{"compound": "CdAlAsSe", "space_group": "R3m", "system": "Li on Cd's site, in the growth that favours it most", "method": "r2SCAN+rVV10 with HSE06 band edges", "remark": "further charges may be stable", "E_form (EF at midgap) [eV]": 0.52}
{"compound": "Bi2ZnZrO6", "space_group": "R3", "system": "Zr on Zn's site", "method": "r2SCAN with HSE06 band edges", "remark": "further charges may be stable", "(2+/0) defect level above the top of the valence band [eV]": 3.14, "(2+/0) defect level below the bottom of the conduction band [eV]": 1.12}
{"compound": "Cu2InGaSe4", "space_group": "I-4", "system": "(101) surface plane, Cu termination above Se and Cu, from the bulk band edges", "method": "HSE", "ionization potential [eV]": 5.63}
{"compound": "BaPdIn2", "space_group": "Cmcm", "system": "(100) surface plane, BaPdIn2 termination above BaPdIn2", "method": "r²SCAN", "work function Φ [eV]": 3.50}
{"compound": "TbErAg2Se4", "space_group": "Cmm2", "system": "Ag on Tb's site, in the growth that favours it most", "method": "r2SCAN with HSE06 band edges", "defect formation energy ΔHD,q (q = 0, EF = EV) [eV]": 1.51, "defect formation energy ΔHD,q (q = -1, EF = EV) [eV]": 1.54, "defect formation energy ΔHD,q (q = -2, EF = EV) [eV]": 1.64}
{"compound": "iron(II) diphosphate (Fe2P2O7)", "space_group": "P-1", "system": "(010) surface plane, 2 O termination above Fe", "method": "r2SCAN+U", "surface formation energy [J/m²]": 0.62}
{"compound": "NiAuBi2", "space_group": "P-3m1", "system": "(10-10) surface plane, Bi termination above NiAu", "method": "r²SCAN", "work function Φ [eV]": 4.21}
{"compound": "ZnIrF6", "space_group": "R-3", "system": "(0001) surface plane, a half-occupied layer of Zn termination above 3 F, from the bulk band edges", "method": "HSE", "ionization potential [eV]": 10.02}
{"compound": "Fe2.25Ti0.75AlC", "space_group": "Pm-3m", "system": "random alloy", "method": "r²SCAN", "mixing enthalpy ΔH_mix [meV/atom]": 33.1, "solid-solution interaction parameter W [eV per shared site]": 0.294, "calculated density [g/cm^3]": 5.55, "volume in excess of the Vegard's law prediction [%]": 0.9}
{"compound": "B1 yttrium(III) nitride", "system": "point defect C_N, in the growth that favours it most", "method": "r2SCAN with HSE06 band edges", "defect formation energy ΔHD,q (q = +1, EF = EV) [eV]": 1.22, "defect formation energy ΔHD,q (q = 0, EF = EV) [eV]": 1.12, "defect formation energy ΔHD,q (q = -1, EF = EV) [eV]": 1.88}
{"compound": "α-quartz SiO2", "space_group": "P3221", "system": "Zr on Si's site next to interstitial Na", "method": "r²SCAN", "remark": "the host may rearrange around Zr_Si–Na_i(-1)", "(1+/1−) defect level above the top of the valence band [eV]": 5.44}
{"compound": "ZrSnF6", "space_group": "P2/c", "system": "point defect Sn_Zr", "method": "r2SCAN+rVV10 with HSE06 band edges", "remark": "further charges may be stable", "E_ZPL (electron capture, initial charge -1) [eV]": 2.67, "lattice relaxation energy for electron capture by the -1 charge state [eV]": 1.73, "average phonon energy ⟨ħω⟩ for electron trapping at a defect of charge -1 [meV]": 48, "lower-bound Huang-Rhys factor for capture of an electron by the defect with charge -1": 35.8, "classical barrier for nonradiative electron capture in the -1 charge state [eV]": 0.13, "peak emission energy Eem for electron capture at charge -1 (if radiative) [eV]": 0.94}
{"compound": "erbium vanadate (ErVO4)", "space_group": "I41/amd", "system": "(101) surface plane, Er termination above 2 O", "method": "r²SCAN", "remark": "4f levels left out", "calculated surface gap [eV]": 3.10}
{"compound": "PuOCl2", "space_group": "Immm", "method": "r2SCAN+rVV10", "energy of exfoliation [meV/Å²]": 14.6, "energy per atom required to isolate a layer from the bulk [meV/atom]": 64, "single-layer ionization energy (IE) [eV]": 6.61}
{"compound": "Rb2HgO2", "space_group": "I4/mmm", "system": "(101) surface plane, Rb termination above O, from the bulk band edges", "method": "HSE", "electron affinity [eV]": 0.47}
{"compound": "AgHg2InS4", "space_group": "I-42m", "system": "(110) surface plane, Hg2S2 termination above AgInS2, from the bulk band edges", "method": "HSE", "ionization potential [eV]": 6.34}
{"compound": "K3P6N11", "space_group": "P4132", "system": "point defect O_N, site 12d at 0.12 0.2 0.45, in equilibrium with the phases into which the crystal would decompose", "method": "r2SCAN with HSE06 band edges", "E_form (EF at midgap) [eV]": 1.47}
{"compound": "krieselite (Al2GeO4F2)", "system": "(010) surface plane, F termination above AlO, from the bulk band edges", "method": "r²SCAN", "electron affinity [eV]": 4.74}
{"compound": "Cu2MgSiTeSe3", "space_group": "Cm", "system": "point defect V_Mg", "method": "r2SCAN with HSE06 band edges", "remark": "further charges may be stable", "unpaired electron count at charge -1": 1, "unpaired electron count at charge -2": 0.00}
{"compound": "SrSnTeO6", "space_group": "P312", "system": "point defect Sb_Te", "method": "r2SCAN with HSE06 band edges", "remark": "further charges may be stable", "E_ZPL (electron capture, initial charge 0) [eV]": 2.84, "lattice relaxation energy for electron capture by the 0 charge state [eV]": 1.25, "average phonon energy ⟨ħω⟩ for electron trapping at a defect of charge 0 [meV]": 50, "lower-bound Huang-Rhys factor for capture of an electron by the defect with charge 0": 24.7, "classical barrier for nonradiative electron capture in the 0 charge state [eV]": 0.51, "peak emission energy Eem for electron capture at charge 0 (if radiative) [eV]": 1.59}
{"compound": "Hf4NiP", "space_group": "P4/mcc", "system": "(001) surface, ending in half a plane of NiP over 4 Hf", "method": "r²SCAN", "isotropic surface stress f (tensile positive) [N/m]": 1.2}
{"compound": "Ruddlesden–Popper Sr3Ti2O7", "space_group": "I4/mmm", "system": "interstitial Sr", "method": "r2SCAN with HSE06 band edges", "remark": "further charges may be stable", "(2+/1+) defect level above the top of the valence band [eV]": 3.43, "(2+/1+) defect level below the bottom of the conduction band [eV]": 0.00, "(1+/0) defect level above the top of the valence band [eV]": 3.44, "(1+/0) defect level below the bottom of the conduction band [eV]": 0.00}
{"compound": "V2O3(SeO4)2", "space_group": "C2/c", "system": "F on O's site, site 8f at 0.15 0.12 0.91", "method": "HSE", "(1+/0) defect level above the top of the valence band [eV]": 1.85, "(1+/0) defect level below the bottom of the conduction band [eV]": 1.89}
{"compound": "La3MnFeS7", "space_group": "P63", "system": "(10-10) surface plane, a half-occupied layer of Mn termination above S", "method": "r²SCAN", "surface formation energy [J/m²]": 0.77}